Computed values

formula  symmetry  system  functional  IP [eV]
monoclinic Cu2ZrTe2S  C2/m  (100) surface plane, terminated by Cu over TeS, from the bulk band edges  r²SCAN  4.5
Be4Te3Se  P-4m2  (001) surface, ending in half a plane of Be over Te, Be, Te, Be and Te, from the bulk band edges  HSE06  5.5
triclinic CuSnF6  P-1  (010) surface plane, terminated by F over 2 F, from the bulk band edges  HSE06  10.5
LiGaSi2O6 clinopyroxene  C2/c  (100) surface plane, terminated by O over LiGa, from the bulk band edges  HSE06  9.2
orthorhombic ScAlN2  Pmc2_1  (100) surface plane, terminated by AlN over ScN, from the bulk band edges  r²SCAN  6.2
monoclinic La15GdO24  C2  (110) surface plane, terminated by LaO2 over La3O4, from the bulk band edges  r²SCAN  4.3
SrNb8O14  Pbam  (110) surface, ending in Nb over 2 O, from the bulk band edges  HSE06  4.8
monoclinic Sr2FeTaO6  P2_1/c  (010) surface plane, terminated by 2 O over Sr2FeTaO2, from the bulk band edges  HSE06  7.2
Cs(NH3)OH  P21/c  (011) surface, ending in H (out of NH2O) over NHO (out of NH2O) and CsH, from the bulk band edges  r²SCAN+rVV10  4.7
orthorhombic CaYCuSe3  Cmcm  (011) surface plane, terminated by Cu over Se, from the bulk band edges  HSE06  6.1
Li3TaO4  Pmn21  (010) surface, ending in 2 Li over 2 O, from the bulk band edges  r²SCAN  6.8
hexagonal magnesium boron nitride  -  (10-10) surface plane, terminated by Mg2N over Mg2B2N4, from the bulk band edges  r²SCAN  4.0
orthorhombic Cd2ZnS3  Imm2  (132) surface plane, terminated by S over Cd2ZnS, from the bulk band edges  HSE06  6.6
SrRu2O6  P-31m  (10-11) surface, ending in 2 O over Ru, from the bulk band edges  r²SCAN  6.1
Cu2HgSiSe3S  Cm  (010) surface, ending in Cu over Se, from the bulk band edges  r²SCAN  5.4
rhombohedral BiSiSe3  R-3  (10-17) surface plane, terminated by Se over Se (out of SiSe), Si (out of SiSe), BiSe and Se, from the bulk band edges  HSE06  5.5